r²SCAN with HSE06 band edges run on 4H-SiC(0001) contacted by MoAl5 (remark: this method failed its lab check) finished: Ec − EF at the interface = 1.49 eV, EF − Ev at the interface = 1.65 eV
r²SCAN run on GaN(0001) contacted by BaSi6 finished: interfacial energy = 0.29 J/m2
r²SCAN with HSE06 band edges run on ZnSe(110) contacted by Cd (remark: this method failed a lab check: a barrier's change between two contacts on one III–V crystal; this method failed a lab check: a barrier's change between two nitrides or other such compounds on Si or Ge) finished: Ec − EF at the interface = 1.01 eV, EF − Ev at the interface = 1.28 eV
r²SCAN+rVV10 with HSE06 band edges run on hexagonal AlN(10-10) contacted by NaTl-type LiGa(100) (remark: this method failed a lab check: a barrier's change between two metals on one substrate) finished: Ec − EF at the interface = 2.72 eV, EF − Ev at the interface = 2.92 eV
r²SCAN run on In2AsP(110) contacted by Mo finished: interfacial energy = 0.84 J/m2
r²SCAN+rVV10 with HSE06 band edges run on cubic Ar(111)/monoclinic V2O5(001) finished: VBM of Ar relative to V2O5 = -1.17 eV, CBM of Ar relative to V2O5 = 6.41 eV
r²SCAN+rVV10 run on tetragonal ZrO2(001) covered by cubic Ge(100) finished: ideal work of separation = 0.93 J/m2, minimum distance across the interface d_min = 1.92 Å, interface dipole potential = 0.31 eV
r²SCAN+rVV10 run on tetragonal FeGa3(001) covered by cubic Ir(100) finished: minimum distance across the interface d_min = 2.46 Å, interface dipole potential = 1.37 eV
r²SCAN run on InAlAs2(110) contacted by NbCr2 finished: interfacial energy = 0.95 J/m2
r²SCAN with HSE06 band edges run on H-terminated diamond(111) contacted by Ru (remark: this method failed its lab check) finished: Ec − EF at the interface = 4.67 eV, EF − Ev at the interface = 0.62 eV
r²SCAN+rVV10 run on CoAl(110)/ZrO2(001) (tetragonal zirconia type) interface finished: interfacial distance = 1.62 Å
r²SCAN run on Hf3Si2 on ZnS(001) finished: interfacial energy = 0.36 J/m2
r²SCAN with HSE06 band edges run on largely disordered CaIr/a-HfO2 interface (remark: a learned potential made the glass; doubtful) finished: EF − Ev at the interface = 4.526 eV
r²SCAN with HSE06 band edges run on AlGaAs2(110) contacted by Bi (remark: this method failed a lab check: a barrier's change between two contacts on one III–V crystal; this method failed a lab check: a barrier's change between two nitrides or other such compounds on Si or Ge) finished: Ec − EF at the interface = 0.99 eV, EF − Ev at the interface = 0.75 eV
r²SCAN run on InAlP2(001) contacted by WNi4 finished: interfacial energy = 0.25 J/m2
HSE06 run on Ge-for-Ga substitution at the Pt/GaN interface, Pt(311) on GaN(10-10), 2.02×10¹⁴ atoms/cm² (remark: a lone dopant may differ; an idealized interface; the same calculation in r2SCAN failed its lab check on Si and Ge) finished: electron Schottky barrier height shift, doped minus undoped = -0.40 eV